elemental silicon (Si), Mn_i, charge 0, spin 3/2, about C3v symmetry, nucleus: Si with 4 Si at 2.34 to 2.40 Å and 1 Mn at 2.78 Å, 2.78 Å from the atom with the most spin, mean of 3 alike
functional: HSE06 hybrid DFT
remark: the isotropic part lacks core polarization
²⁹Si A-tensor principal component of least magnitude: -2.52 MHz
intermediate-magnitude principal value of the ²⁹Si hyperfine tensor: -4.43 MHz
²⁹Si principal hyperfine coupling constant of largest magnitude: -5.26 MHz